We ran PBEsol on a neutral vacancy on the Rb sublattice (site 2 of 2) in rhombohedral rubidium monoxide (R-3m) (24-atom supercell) and found that its mean outward NN displacement Δr around the defect is 0.032 Å and its largest displacement magnitude among host-lattice atoms is 0.784 Å.